Calculated properties

Within r2SCAN, FeAl (space group Pm-3m) (in tension along [111], other stresses relaxed) (remark: a lower, probably false magnetic state was set aside; run without spin, though a magnetic state lies lower at the highest stress; past the first instability in r2SCAN) is found to have a lateral strain in the [1-10] direction at 32.5% elongation of -6.1 %. boron nitride (space group P6$_3$/mmc, no. 194) (layered hexagonal structure, in tension along [10-10], other stresses relaxed) was studied in r²SCAN+rVV10, where its transverse strain ε$_⊥$ orthogonal to [-12-10] and the load under an applied tensile strain of 15% equals -2.2 %, its transverse strain ε$_⊥$ orthogonal to [-12-10] and the load under an applied tensile strain of 17.5% equals -1.9 %, its transverse strain ε$_⊥$ orthogonal to [-12-10] and the load under an applied tensile strain of 20% equals -2.2 % and its transverse strain ε$_⊥$ orthogonal to [-12-10] and the load under an applied tensile strain of 22.5% equals -3.0 %. An ordered alloy with Te substituting for 1 of 8 N atoms in aluminium nitride (space group P6$_3$mc, no. 186) (wurtzite structure, neutral Al8N7Te cell of symmetry P3m1, in tension along [0001], other stresses relaxed) was studied in r2SCAN (remark: the structure may change to another form before the highest stress), where its transverse strain ε$_⊥$ orthogonal to [2-1-10] and the load under an applied tensile strain of 9.4% equals -1.2 %, its transverse strain ε$_⊥$ orthogonal to [2-1-10] and the load under an applied tensile strain of 10% equals -0.8 %, its transverse strain ε$_⊥$ orthogonal to [2-1-10] and the load under an applied tensile strain of 12.5% equals -1.1 %, its transverse strain ε$_⊥$ orthogonal to [2-1-10] and the load under an applied tensile strain of 15% equals -1.3 %, its transverse strain ε$_⊥$ orthogonal to [2-1-10] and the load under an applied tensile strain of 17.5% equals -1.5 % and its transverse strain ε$_⊥$ orthogonal to [2-1-10] and the load under an applied tensile strain of 19% equals -1.6 %. zinc telluride (space group F-43m, no. 216) (in tension along [111], other stresses relaxed) was studied in r2SCAN, where its lateral strain in the [1-10] direction at 13.5% elongation equals -1.7 %, its lateral strain in the [1-10] direction at 15% elongation equals -1.7 % and its lateral strain in the [1-10] direction at 17.5% elongation equals -1.3 %. An ordered alloy with Y substituting for 1 of 16 Mo atoms in molybdenum (space group Im-3m, no. 229) (neutral Mo15Y cell of symmetry Pm-3m, in tension along [100], other stresses relaxed) was studied in r2SCAN, where its transverse strain ε$_⊥$ orthogonal to [010] and the load under an applied tensile strain of 1% equals -0.2 %, its transverse strain ε$_⊥$ orthogonal to [010] and the load under an applied tensile strain of 2.5% equals -0.6 %, its transverse strain ε$_⊥$ orthogonal to [010] and the load under an applied tensile strain of 5% equals -1.2 %, its transverse strain ε$_⊥$ orthogonal to [010] and the load under an applied tensile strain of 7.5% equals -1.8 %, its transverse strain ε$_⊥$ orthogonal to [010] and the load under an applied tensile strain of 10% equals -2.5 % and its transverse strain ε$_⊥$ orthogonal to [010] and the load under an applied tensile strain of 12.5% equals -3.2 %. Within r2SCAN, silicon(IV) oxide (space group P4$_1$2$_1$2, no. 92) (α-cristobalite structure, in tension along [100], other stresses relaxed) is found to have a lateral strain in the [010] direction at 32.5% elongation of 3.2 %, a lateral strain in the [010] direction at 35% elongation of 3.6 %, a lateral strain in the [010] direction at 36.7% elongation of 4.1 %, a lateral strain in the [010] direction at 37.1% elongation of 4.2 %, a lateral strain in the [010] direction at 37.5% elongation of 4.3 % and a lateral strain in the [010] direction at 38.1% elongation of 4.3 %. NiGe (space group Pnma) (MnP-type structure, axes b < a < c, in tension along [001], other stresses relaxed) was studied in r2SCAN, where its transverse strain ε$_⊥$ orthogonal to [100] and the load under an applied tensile strain of 1% equals -0.4 %, its transverse strain ε$_⊥$ orthogonal to [100] and the load under an applied tensile strain of 2.5% equals -1.0 %, its transverse strain ε$_⊥$ orthogonal to [100] and the load under an applied tensile strain of 5% equals -2.2 %, its transverse strain ε$_⊥$ orthogonal to [100] and the load under an applied tensile strain of 6.2% equals -2.3 %, its transverse strain ε$_⊥$ orthogonal to [100] and the load under an applied tensile strain of 6.9% equals -2.3 % and its transverse strain ε$_⊥$ orthogonal to [100] and the load under an applied tensile strain of 7.5% equals -2.2 %. Within r2SCAN, carborundum (space group P6$_3$mc, no. 186) (wurtzite structure, in tension along [10-10], other stresses relaxed) is found to have a transverse strain ε$_⊥$ orthogonal to [-12-10] and the load under an applied tensile strain of 15% of -0.9 %, a transverse strain ε$_⊥$ orthogonal to [-12-10] and the load under an applied tensile strain of 17.5% of -0.9 % and a transverse strain ε$_⊥$ orthogonal to [-12-10] and the load under an applied tensile strain of 20% of -0.8 %.